Simulation summary

| Compound | Symmetry | System | Method | Remark | Smallest-magnitude principal value of the ²⁷Al hyperfine tensor [MHz] | Intermediate-magnitude principal value of the ²⁷Al hyperfine tensor [MHz] | Principal ²⁷Al hyperfine coupling of largest magnitude [MHz] |
|---|---|---|---|---|---|---|---|
| wurtzite AlN | P63mc | Ti on Al's site, charge -1, spin 1, about C3v symmetry, nucleus: Al with 4 N at 1.84 to 1.92 Å, 3.22 Å from the atom with the most spin, mean of 3 alike | HSE06 | the isotropic part lacks core polarization | 1.93 | 2.65 | 2.98 |